the reaction CH3OH* → CH3* + OH* on Rh(100) by rev-vdW-DF2 (remark: this method missed its lab check) => forward barrier E_a,fwd, referenced to the adsorbed reactant 1.38 eV, E_TS relative to the gas-phase reactant 0.71 eV
reaction Ru(EtCp)2* → Ru(EtCp)* + (EtCp)* on Al-terminated RuAl(100) precovered with 14.9 Al per nm², in-plane cell area 1.61 nm² by rev-vdW-DF2 (remark: this method missed its lab check on clean surfaces' barriers; the barrier may be too high, as the path starts above the reactants' lowest state; the layer is metastable; the path may rise further; only an estimate, as no saddle converged) => forward barrier E_a,fwd, referenced to the adsorbed reactant 2.74 eV, E_TS relative to the gas-phase reactant 1.77 eV
Al(CH3)2Cl(a) → Al(CH3)Cl(a) + CH3(a) at the Al-terminated NiAl(100) surface by r2SCAN+rVV10//rev-vdW-DF2 (remark: the same calculation in rev-vdW-DF2 missed its lab check; it probably has a faster way to split) => forward barrier E_a,fwd, referenced to the adsorbed reactant 0.02 eV, E_TS relative to the gas-phase reactant -2.14 eV
N2H4(ads) → NH2NH(ads) + H(ads) on Mo(321) at a C6H6 precoverage of 1.2 nm⁻², in-plane cell area 1.67 nm² by rev-vdW-DF2 (remark: this method missed its lab check on clean surfaces' barriers) => forward barrier E_a,fwd, referenced to the adsorbed reactant 0.53 eV, activation energy of the reverse reaction from the separately adsorbed products 1.70 eV
the reaction Ru(CH2CHCHCH2)(PhEt)* → Ru(CH2CHCHCH)(PhEt)* + H* on Ru(10-15) precovered with 11.8 H per nm², 1.69 nm² cell, PhEt: ethylbenzene by rev-vdW-DF2 (remark: this method missed its lab check on clean surfaces' barriers; an adsorbate's ring lies on the surface, and has nearly left its metal; the barrier may be too low, as DFT didn't follow the whole path) => forward barrier E_a,fwd, referenced to the adsorbed reactant 0.66 eV
CF2C(O)CHC(CF3)O* → CF2C(O)CC(CF3)O* + H* step on the (001) face of Al/Cu-terminated η2-CuAl, indexed with b < c < a by RPBE//rev-vdW-DF2 => forward barrier E_a,fwd, referenced to the adsorbed reactant 1.79 eV
the reaction Co(EtCp)2* → Co(cyclo[C(CHCH3)CHCHCHCH])(EtCp)* + H* on Si-terminated CoSi2(111) precovered with 4.7 I per nm², 1.49 nm² cell by rev-vdW-DF2 (remark: this method missed its lab check on clean surfaces' barriers; includes a transfer of charge that depends on the cell, and is probably overstated) => forward barrier E_a,fwd, referenced to the adsorbed reactant 1.11 eV
dissociation of adsorbed CH2C(O)CHCHCHCH into adsorbed CH2C(O)CHCHCHC and H on Pt(111) by rev-vdW-DF2 (remark: this method missed its lab check) => forward barrier E_a,fwd, referenced to the adsorbed reactant 0.82 eV
reaction Ir(MeCp)(cod)* → Ir(cyclo[CCH2CH2CHCHCH2CH2CH])(MeCp)* + H* on Ir(211) precovered with 5.5 H per nm², 1.82 nm² cell, cod: 1,5-cyclooctadiene by RPBE//rev-vdW-DF2 (remark: an adsorbate's ring lies on the surface, and has nearly left its metal; the barrier may be far too high, as the path may not begin at the reactant's lowest pose; the reactant is unbound in this method, so this means little) => forward barrier E_a,fwd, referenced to the adsorbed reactant 0.97 eV
loss of one F atom from adsorbed Hf(NH2)F3 to the Hf/N-terminated HfN(100) surface, leaving Hf(NH2)F2* and F* by RPBE//rev-vdW-DF2 => forward barrier E_a,fwd, referenced to the adsorbed reactant 1.03 eV
reaction AlH(iPr-amd)* → Al(iPr-amd)* + H* on Al/Cu-terminated θ-CuAl2(101), iPr-amd: N,N'-diisopropylacetamidinate by r2SCAN+rVV10//rev-vdW-DF2 (remark: the same calculation in rev-vdW-DF2 missed its lab check) => forward barrier E_a,fwd, referenced to the adsorbed reactant 0.20 eV
fragmentation of adsorbed Si3H8 into adsorbed SiH3SiH2SiH2 and one hydrogen adatom on the Si-terminated (111) face of C54 TiSi2 precovered with iodine at an areal density of 5.9 atoms/nm², in-plane cell area 1.36 nm² by rev-vdW-DF2 (remark: this method missed its lab check on clean surfaces' barriers; it may split as it lands; the layer has a lower arrangement that the search missed; the layer rearranges into a higher form than its reference, and a lower one may exist) => forward barrier E_a,fwd, referenced to the adsorbed reactant 0.64 eV
the reaction AlH2Cl* → AlHCl* + H* on Al-terminated Ni2Al3(10-11) by RPBE//rev-vdW-DF2 => forward barrier E_a,fwd, referenced to the adsorbed reactant 0.30 eV, E_TS relative to the gas-phase reactant -1.50 eV
the reaction MoOBr2* → MoBr2* + O* on Mo/Si-terminated tetragonal MoSi2(110) by r2SCAN+rVV10//rev-vdW-DF2 (remark: the same calculation in rev-vdW-DF2 missed its lab check) => forward barrier E_a,fwd, referenced to the adsorbed reactant 0.94 eV
Al–F bond cleavage in surface-bound Al(CH3CH(CH2)CH3)3F, giving adsorbed Al(CH3CH(CH2)CH3)3 and adsorbed F, on Al-terminated D023 ZrAl3(110) by RPBE//rev-vdW-DF2 (remark: only an estimate, as no saddle converged; a reactant or product has no intact minimum) => forward barrier E_a,fwd, referenced to the adsorbed reactant 0.76 eV